amorphous InGaZnO4 with 6.9 OH per nm², band of the W-F stretch of F bonded to W (mixed with the bend of OH bonded to two Zn; the lower in wavenumber of 2 such; 2 modes per cell) at the reacting site after the step O-H* + WF6 → O-WF5* + HF, 1.2 nm² cell by rev-vdW-DF2 (remark: such values missed their lab check in r2SCAN+rVV10; one small patch, and a learned potential made the glass; the product may have lower forms) => harmonic band position averaged over modes with intensities as weights 623 cm⁻¹
second transition state in the aqueous oxidation of the Si-Si bond of SiF2-Si on an edge of a ten-atom cage cut from silicon and capped with H, as on a (100) face (a cluster model of silicon) by H2O2 with HF, 3 further explicit waters, etchant at 1 mol/L, its parts already together, multistep oxidation; at this point: Si-O forms, Si-Si breaks, O-O breaks and H transfer by ωB97M-V/SMD//B3LYP-D4 => Wiberg bond index of the Si–Si bond to the leaving group 0.68, intrinsic atomic orbital partial charge on the central silicon atom 1.32 e, IAO partial charge of the leaving silicon atom -0.04 e
2H-MoS2 (P63/mmc) with V on 3.12% of the Mo sites (5.8×10²⁰ cm⁻³), bulk layered crystal, periodic array of neutral dopants, at the undoped r2SCAN+rVV10 lattice, no spin-orbit coupling by LAK on r2SCAN+rVV10 geometries (remark: not checked against measurements) => hole Fermi energy measured down from the top of the valence band 0.292 eV, CBM position above E_F 1.328 eV
a-As2Se3, reaction As-As + HF → As-F + H-As of one molecule with one As-As bond, single As–As bond (2.55 Å) chosen for a low TS energy, attacked As with 2 Se and 1 As neighbours, leaving As with 2 Se and 1 As neighbours at angles of 101° and 103° to the bond by rev-vdW-DF2 on r2SCAN+rVV10 geometries (remark: barely checked against measurements; a learned potential made the glass; other bonds change too; probably about 0.2 eV too low, to judge by coupled cluster on molecules; the highest of 3 saddles) => energy of the activated complex relative to the free gas and the bare glass 0.73 eV, activation energy relative to the molecule's lowest-energy state next to the bond 1.13 eV
zinc blende ZnS, Br_{i} migration, path: the lowest for long-range travel, charge +1 by HSE06 (remark: not checked against measurements) => lowest principal component of the activation elastic dipole tensor, transition state minus the orientation average of the ground state (positive if the crystal expands) -2.6 eV, intermediate principal value of the saddle-point elastic dipole tensor relative to the orientation-averaged ground state (positive = expansive) -1.4 eV, largest eigenvalue of ΔP_ij = P_ij(saddle) − ⟨P_ij(ground state)⟩ averaged over orientations (positive for lattice expansion) 2.2 eV
aqueous conversion of [Pd(C2H7NO)2]²⁺ (square planar, singlet, ligand bound by 2 alcohol OH and 2 amine N, protonated at coordinated alcohol O ×2) to [Pd(C2H7NO)2(H2O)]²⁺ (square planar, singlet, ligand bound by 1 alcohol OH and 2 amine N, protonated at alcohol O and coordinated alcohol O), balanced by liquid water; ligand, in any protonation state: ethanolamine by LC-ωPBE-D3(BJ)/SMD//B3LYP-D4 with no outer waters (remark: not checked against measurements) => ΔG° at 25 °C 14.0 kJ mol⁻¹
Si(111) with one Si-H bond per outermost atom, of which 5.2 per nm² are converted to Si-Br, recoil ejection of SiBr from the surface, kick along the outward normal to the group SiBr as a whole, which has 3 Si-Si bonds to the surface and whose Si lies 2.23 Å below the highest atom, 1.15 nm² cell at 0 K, one trajectory after a recoil of 16.42 eV, the departing fragment being the kicked atoms with any ligands that hung on them, less any that have broken away by r2SCAN molecular dynamics => magnetic moment within the departing fragment's atomic spheres at 82.49 fs 0.09 Bohr magnetons, magnetic moment within the departing fragment's atomic spheres at 95.69 fs 0.02 Bohr magnetons
indium nitride, interstitial O atom (O_{i}), charge state +1, 1 unpaired electron, free-carrier scattering neglected, defect concentration 1×10²⁰ cm⁻³, directionally averaged by HSE06 (partly with r2SCAN force constants) + T-matrix and Boltzmann transport (remark: the same calculation in r2SCAN missed its lab check on dopants that give free carriers; the defect's scattering is probably a little low; leaves out scattering by the defect's spin or reorientation; from a small supercell, whose images affect the defect strongly; rough, as an atom is too loosely held to be harmonic) => lattice contribution to the thermal conductivity at 200 K 92.5 W/m-K, lattice contribution to the thermal conductivity at 400 K 51.5 W/m-K, lattice contribution to the thermal conductivity at 600 K 36.1 W/m-K
Ga-Zn-O in the amorphous phase (Ga:Zn at. ratio 1:1), O atom (bonded to 2 Ga and 1 Zn; 3.18 Å from the defect) at an O vacancy (charge 0; the missing O was bonded to 1 Ga and 3 Zn; nearest metals Zn at 1.4 Å, Zn at 1.8 Å, Zn at 2.1 Å, Ga at 2.2 Å and Ga at 3.5 Å) by HSE06 on r2SCAN geometries (remark: such values missed their lab check; a learned potential made the glass) => C_Q(¹⁷O) 5.28 MHz
aqueous-phase conversion of [Bi(SO4)(H2O)6]⁺ to [Bi(SO4)(OH)(H2O)5] with release of H⁺, ligand, in any protonation state: sulfate by PBE0-D3(BJ)/SMD//B3LYP-D4 with no outer waters and a literature proton hydration energy (remark: the same calculation in ωB97M-V/SMD missed its lab check; the method's mean absolute error on like measurements is 4.1 log units) => acid dissociation constant (pKa) at 25 °C 3.2
HZO in Pc, Ti–C complex (TiHf–CO), polar orthorhombic, layer-by-layer Hf/Zr ordering on (001), defect charge +2, O site (nearest neighbors: 2 Hf at 2.04–2.13 Å, 1 Zr at 2.17 Å) by r2SCAN => Bader charge on a single O atom at 3.0 Å from the defect centre -1.32 e, Bader charge on a single O atom at 3.1 Å from the defect centre -1.32 e, Bader charge on a single Zr atom at 3.2 Å from the defect centre 2.68 e, mean Bader charge on 3 O atoms at 3.2 Å from the defect centre -1.32 e, Bader charge on a single O atom at 3.4 Å from the defect centre -1.34 e, mean Bader charge on 2 O atoms at 3.5 Å from the defect centre -1.33 e
Zn-substituted BAs (F-43m, B-site dopant fraction 6.25%, dopant concentration 2.3×10²¹ cm⁻³), periodic array of neutral dopants, at the undoped r2SCAN lattice, no spin-orbit coupling by TASK on r2SCAN geometries (remark: not checked against measurements) => theoretical E_C − E_V of the undoped host 1.579 eV
CH3CH(CH3)OH adsorbed on Rh(111) precovered with hexafluoroacetylacetonate at 1.3 per nm², 1.57 nm² cell, hfac: hexafluoroacetylacetonate by rev-vdW-DF2 (remark: this method missed its lab check on clean surfaces; the clean surface's cell may differ in width) => shift in adsorption energy vs. the clean surface (positive if weaker) -0.51 eV
dinickel silicide in Pnma, solute Ru atoms, chemical potentials bounded by the elemental phases or spontaneous vacancy formation, competing compounds not considered by RPBE on r2SCAN geometries (remark: not checked against measurements) => equilibrium activation energy for diffusion by the interstitial mechanism, relative to its most stable site (Ni-rich limit) 4.38 eV, equilibrium activation energy for diffusion by the interstitial mechanism, relative to its most stable site (Si-rich limit) 5.15 eV
a-In–Ga–Zn–O with cation ratio In:Ga:Zn = 1:3:2, Ga atom (bonded to 4 O; 3.63 Å from the defect) at an O vacancy (charge 0; the missing O was bonded to 1 In and 2 Zn; nearest metals Zn at 1.8 Å, In at 1.8 Å, Zn at 1.8 Å, In at 3.4 Å and In at 3.4 Å) by HSE06 on r2SCAN geometries (remark: such values missed their lab check; a learned potential made the glass) => NQCC C_Q for Ga-71 20.1 MHz
amorphous In-Ga oxide (In:Ga = 1:1), mean spectrum of 64 random O atoms, defect-free, 1 eV broadening, energy scale calibrated to ZnO's measured peak by r2SCAN with half a core hole (remark: such values missed their lab check; a learned potential made the glass) => oxygen K-edge photoabsorption onset (defined by σ reaching 0.25 Mb) 531.91 eV, centre of gravity of the oxygen K-edge X-ray absorption spectrum over 528–548 eV 538.85 eV, oxygen K-edge absorption peak energy (1st of 2 peaks) 534.9 eV, E_peak (O K-edge XAS, 2nd of 2 peaks) 538.3 eV
interstitial O in amorphous In-Zn oxide (In:Zn = 1:1), at a site where it rests at charge 0 as a peroxide ion, with O bonded to Zn at 1.96 Å, Zn at 2.09 Å, and O bonded to Zn at 2.06 Å, In at 2.13 Å by HSE06 (remark: a learned potential made the glass; not checked against measurements, and a related check on crystals missed; a single hole may be bound too weakly; one site in one model) => effective two-electron correlation energy (U_eff) -1.11 eV
reaction Ru(PhEt)(chd)* + O* → Ru(chd)* + cyclo[C(CH2CH3)(O)CHCHCHCHCH]* on Ru(0001) precovered with 5.0 O per nm², 1.59 nm² cell, PhEt: ethylbenzene, chd: 1,3-cyclohexadiene by r2SCAN+rVV10//rev-vdW-DF2 (remark: the same calculation in rev-vdW-DF2 missed its lab check on clean surfaces' barriers; the clean surface's value is doubtful; only an estimate, as no saddle converged; the clean surface's cell may differ in width) => ΔE_TS relative to the clean surface (gas-phase reference for both) 0.97 eV
Hf(NMe2)4 adsorbed on hydroxylated tetragonal SrTiO3(001), SrO-ended, with 3.3 OH that bridge two Sr and 3.3 lattice OH per nm², adsorbed without dissociation, 0.83/nm² by r2SCAN+rVV10 (remark: not checked against measurements; the real surface's reconstruction is left out; the surface is metastable, as it has a lower form; a bond of the surface opens) => energy of adsorption, negative when adsorption is favorable -2.10 eV
the aqueous cleavage of the Si-C bond of SiF3-CH3 (a cluster model of a low-k organosilicate) by water, 6 further explicit waters, in pure water, associative path by r2SCAN-D4/SMD//B3LYP-D4 (remark: this method missed its lab check) => relative Gibbs energy of the pre-reactive complex (25 °C, separated reactants as zero) 23.8 kJ mol⁻¹, ΔG of TS1 for Si-O bond formation at 25 °C with respect to the separate reactants 34.6 kJ mol⁻¹, Gibbs free energy at 25 °C of adduct intermediate Int1 referenced to the infinitely separated reactants 24.9 kJ mol⁻¹, Gibbs free energy of the second intermediate (adduct) relative to the separated reactants at 25 °C 14.3 kJ mol⁻¹, ΔG of TS3 relative to separated reactants (Si–C bond breaking, H transfer, 25 °C) 124.4 kJ mol⁻¹, relative Gibbs energy of the post-reaction complex (25 °C, separated reactants as zero) -80.0 kJ mol⁻¹
wurtzite ZnO with 8.33% Ca on the cation sublattice, (0001) film, +1% biaxial strain, Zn44Ca4O48 SQS cell, homogeneous polarization switching via the h-BN-like structure by PBEsol (remark: not checked against measurements) => energy barrier for polarization reversal 173.9 meV per formula unit, ΔE(reversed − initial), same dopant site occupancy 0.0 meV per formula unit, P_sp (half the switching charge along c) 76.9 μC/cm2
reaction Mo(N(CH3)2)4* → Mo(CH3NCH2)(N(CH3)2)3* + H* on Mo/Si-terminated tetragonal MoSi2(110) by optB88-vdW//rev-vdW-DF2 (remark: the same calculation in rev-vdW-DF2 missed its lab check) => E_a from the adsorbed reactant 0.67 eV, TS energy vs. gas-phase reactant -3.41 eV
monoclinic HfO2 in P21/c, C on O's site next to Ta on Hf's site, charge -2, spin 1/2, on the O site with 4 Hf at a mean 2.20 Å, about C1 symmetry, nucleus: O with 2 Hf at 2.03 to 2.11 Å and 1 Ta at 2.08 Å, 2.08 Å from the atom with the most spin by r2SCAN on HSE06 geometries (remark: in a test radical the isotropic part was over 25% off the all-electron value) => a_iso(¹⁷O) 0.31 MHz, anisotropic ¹⁷O hyperfine coupling constant b (A∥ = a + 2b) -2.30 MHz
C in Fd-3m, C vacancy at the 30° Shockley partial, Burgers vector 1/6⟨112⟩, line along ⟨110⟩, glide plane (111), core structure: glide set, with its core atoms paired along the line, one defect per 10.1 Å of line by r2SCAN (remark: this method missed its lab check in Si) => defect–dislocation interaction energy, attraction counted as positive, Fermi energy 0.07 eV above the valence band edge 2.41 eV, defect–dislocation interaction energy, attraction counted as positive, Fermi energy 4.16 eV above the valence band edge 2.88 eV
S vacancy in the near-interface region of amorphous Al2O3 on a single MoS2 layer, d = 1.5 Å from interface 1 into ML MoS2 by r2SCAN+rVV10 (remark: one site in one model; a broken-symmetry spin state; the same calculation in HSE06 missed its lab check) => trap level E_t(0/-1) measured from E_V of the MoS2 monolayer 1.27 eV
tantalum carbide in Fm-3m, solute Be atoms, chemical potentials bounded by the elemental phases or spontaneous vacancy formation, competing compounds not considered by optB86b-vdW on r2SCAN geometries (remark: the same calculation in r2SCAN missed its lab check; this route is in doubt) => equilibrium activation energy for diffusion by the Ta vacancy mechanism, relative to its most stable site (Ta-rich limit) 8.11 eV, equilibrium E_a for Ta-vacancy-assisted diffusion from the ground-state site, C-rich 6.73 eV
amorphous In-Ga oxide (In:Ga = 1:2), In atom (with a share of the trapped electrons; neighbours O at 2.12, 2.14, 2.20 and 2.27 Å; nearest metal In at 2.78 Å; 6.19 Å from the defect) at interstitial H (charge -1; as a hydroxyl; nearest metals Ga at 2.3 Å, Ga at 2.5 Å, Ga at 2.5 Å, Ga at 2.6 Å and In at 3.0 Å) by HSE06 on r2SCAN geometries (remark: such values missed their lab check, which had only other elements; a learned potential made the glass; metals trap two of the electrons, and in HSE06 such forms are almost never as stable as charge +1; includes a lasting rearrangement of the glass) => ¹¹⁵In C_Q -277 MHz, quadrupole asymmetry parameter η 0.61
zirconium diboride in P6/mmm, vacancy-mediated Os diffusion, Zr-site substitutional–vacancy pair, vacancy also on the Zr site by r2SCAN => Bader charge on Os in the most stable configuration 0.15 e, Os magnetic moment in the lowest-energy configuration 0 Bohr magnetons, defect-induced volume change upon relaxation, lowest-energy state -10.6 Å3, d_min(Os-B) in the lowest-energy configuration 2.44 angstrom, d_min(Os-Zr) in the lowest-energy configuration 3.08 angstrom
gas-phase reaction TiF4 + PH3 → Ti(PH2)F3 + HF by transition-state theory with Eckart tunneling on ωB97M-V//ωB97X-D3(BJ) (remark: this method missed its lab check on rates) => log10(k_∞/cm³ molecule⁻¹ s⁻¹) at 100 °C -36.4, log10(k_∞/cm³ molecule⁻¹ s⁻¹) at 200 °C -31.4, log10(k_∞/cm³ molecule⁻¹ s⁻¹) at 300 °C -28.1, log10(k_∞/cm³ molecule⁻¹ s⁻¹) at 400 °C -25.8
interstitial O near the interface of amorphous Al2O3 on amorphous InGaZnO4, 4.4 Å into the amorphous InGaZnO4 from interface 1, bonded to 2 O at charge +2, bonded to 2 Ga + 1 Zn at charge -2 by TASK (remark: one site in one model; the glass itself may hold the carrier; includes a wider rearrangement of the stack; the defect moves or rebonds away from this site; not converged with the cell's size; the same calculation in HSE06 missed its lab check) => ε(0/-2) − E_VBM, a-InGaZnO4 0.69 eV
a-In–Ga–Zn–O with cation ratio In:Ga:Zn = 3:1:1, In atom (bonded to 5 O; 2.93 Å from the defect) at interstitial H (charge -1; as a hydroxyl; nearest metals Zn at 2.6 Å, In at 2.9 Å, In at 2.9 Å, Ga at 3.0 Å and In at 3.1 Å) by r2SCAN (remark: such values missed their lab check, which had only other elements; a learned potential made the glass; it may ionize in a larger cell; metals trap two of the electrons, and in HSE06 such forms are almost never as stable as charge +1) => ¹¹⁵In C_Q -145 MHz, quadrupole asymmetry parameter η 0.67
a-In-Sb-O (In:Sb = 5:1) containing an H_i defect, per-site values, averaged by HISS (remark: a learned potential made the glass; not checked against measurements; some of its traps are shallow in r2SCAN, and may ionise in a larger cell) => relative energy of OH beside two trapped electrons with respect to the hydride (q = -1) -0.99 eV